Simulation summary

Within HSE06, a defect pair of Li substituting for Ga and O substituting for N (Li_Ga–O_N) in wurtzite GaN (charge 0, spin 1/2, about Cs symmetry, nucleus: Ga with 4 N at 1.94 to 1.95 Å, 4.38 Å from the atom with the most spin, mean of 2 alike) is found to have a quadrupole coupling eQVzz/h of ⁶⁹Ga of 1.60 MHz, a field-gradient asymmetry η of 0.73, a net spin on the atom (in its Voronoi cell) of 0.001 electrons and a net d spin on the atom (in its PAW sphere) of 0.001 electrons.